Sr2Ca2Bi2S [I4/mmm], -3% axial strain in the [001] direction by HSE → average Poisson strain 0.449 %
BeZnGe2As4 [I-4], +0.5% axial strain in the [110] direction by HSE → average Poisson strain -0.102 %
TiSiC2 [P-4m2], -1% axial strain in the [001] direction by r²SCAN → average Poisson strain 0.327 %
Na3In2GaO6 [P-31m], -2% axial strain in the [0001] direction by r²SCAN → average Poisson strain 0.127 %
GeSbSe3 [R-3], +1% axial strain in the [1-100] direction by r²SCAN+D3(BJ) → average Poisson strain -0.325 %
greenockite (CdS), -0.75% axial strain in the [1-100] direction by HSE → average Poisson strain 0.264 %
YHBrI [P63mc], +1% axial strain in the [0001] direction by HSE06+D3 → average Poisson strain -0.031 %
LiCa2AgBr6 [R3], +3% axial strain in the [1-100] direction by HSE → average Poisson strain -1.051 %
chalcopyrite AgAlSe2 [I-42d], +1% axial strain in the [001] direction by r²SCAN → average Poisson strain -0.399 %
alpha-BeO, -1% axial strain in the [1-100] direction by r²SCAN → average Poisson strain 0.192 %
InAl2N3 [P3m1], +1% uniaxial strain along [0001] by r²SCAN → average Poisson strain -0.196 %
Pb3CdSnS5 [R3m], -1% axial strain in the [0001] direction by HSE → average Poisson strain 0.332 %
ZrCoNiSi2 [I-4m2], +1% axial strain in the [001] direction by r²SCAN → average Poisson strain -0.336 %
Ga3AlN2P2 [P3m1], +1.5% axial strain in the [11-20] direction by GGA-PBEsol → average Poisson strain -0.417 %
SrAuCuSi2 [I-4m2], +0.8% axial strain in the [001] direction by r²SCAN → average Poisson strain -0.265 %
Na2PbHgCl6 [R3], +0.75% axial strain in the [1-100] direction by r²SCAN → average Poisson strain -0.287 %